Computed values

With vdW-DF2, we obtain for CaO an effective isotropic shear modulus μ of 74.4 GPa, a Young's modulus of a randomly oriented polycrystal of 180 GPa, a polycrystalline Poisson's ratio ν of 0.213, a stiffness matrix element C11 of 202 GPa, a stiffness matrix element C12 of 55.9 GPa and a stiffness matrix element C13 of 55.9 GPa. Experimentally, it has a shear modulus of 81.2 GPa (lime, 298 K), a Young's modulus of 200 GPa (ceramic), a Poisson's ratio of 0.21 (lime), a C11 of 223 GPa (NaCl type, single crystal, 298 K) and a C12 of 61 GPa (rock-salt, single crystal, 300 K).

With RPBE, we obtain for RbBO2 [R-3c, #167] a lattice parameter a of 13.545 Å and a unit-cell parameter c of 8.454 Å. Experiment gives it a = 13.21, c = 7.78 Å.